At the TASK level, Ba₆Ni₅O₁₅ [R32] shows a magnetic moment of 0.08 μB per atom.
According to TM, CoPtCu₅ [R3m] has a magnetic moment of 0.24 μB per atom.
At the HSE06 level, Zr₂CrMnCo₂ [Cmcm] (remark: doubtful: the cell isn't fully relaxed) shows a magnetic moment of 1.45 μB per atom.
According to PBEsol, FeCu₁₂In₃ [P4/mmm] (under uniaxial strain of +4.5% in the [100] direction) has a magnetic moment of 0.16 μB per atom.
At the vdW-DF2 level, FePtAuCu [I-4m2] shows a magnetic moment of 0.85 μB per atom.
According to OFR2, ZrIrCo₄ [F4̄3m] (ε = +1.5% along [001], all other strain components zero) has a magnetic moment of 1.04 μB per atom.
According to PBEsol, PuSi3 [Pm-3m] (remark: not the ground state) has a magnetic moment of 1.08 μB per atom.
At the HSE06 level, LuCoGaO₄ [Cm] (pressurized to 6 GPa) shows a magnetic moment of 0.00 μB per atom.
At the LDA (VWN) level, TiMn₂Ga [Fm3̄m] (cell parameters taken from TiRu₂Ga) (remark: doubtful) shows a magnetic moment of 0.74 μB per atom.
At the PBEsol level, MnIrPt₆ [I4/mmm] (-1.2% (001) biaxial strain) shows a magnetic moment of 0.00 μB per atom.
According to HSE06+D3(BJ), CuZrF₆ [I4/m] has a magnetic moment of 0.12 μB per atom.
According to PBEsol, Co₂Pt₂Ni [Imm2] (under biaxial strain of -2.25% in the (001) plane, other dimensions fixed) has a magnetic moment of 0.95 μB per atom.
At the PBEsol level, Mo₄CrMn₃ [P4/mmm] shows a magnetic moment of 0.00 μB per atom.
At the PBEsol level, CaMn₂O₅ [Pmmn] (under uniaxial strain of +3% in the [001] direction) shows a magnetic moment of 0.00 μB per atom.
According to PBEsol, Fe₇Ge [Fm3̄m] has a magnetic moment of 2.02 μB per atom.
At the optB88-vdW level, Co₂Ni₂Cu₃ [Imm2] shows a magnetic moment of 0.58 μB per atom.
According to PBEsol, TaMnPd6 [P4/mmm] has a magnetic moment of 0.56 μB per atom.
At the HSE06 level, Ba₃HfTiMnO₉ [P3m1] shows a magnetic moment of 0.20 μB per atom.
According to MS-B86bl, GdRuGe₂ [P2₁/m] has a magnetic moment of 1.78 μB per atom.
According to PBEsol+SOC, LuFeC₂ [P4/nmm] (remark: doubtful: the result may owe much to the strain of another method's geometry) has a magnetic moment of 0.36 μB per atom.
According to HSE06, Fe₅Pt₄Mn [P4/mmm] has a magnetic moment of 2.19 μB per atom.
According to PBEsol, CrPt₄ [P1̄] (-1.2% (100) biaxial strain) has a magnetic moment of 0.00 μB per atom.
At the PBEsol level, Pt₃Mn₄Cu [I4/mmm] (pressurized to 15 GPa) (remark: doubtful) shows a magnetic moment of 1.17 μB per atom.
At the LDA level, TaW₃Co₈ [P4̄m2] shows a magnetic moment of 0.00 μB per atom.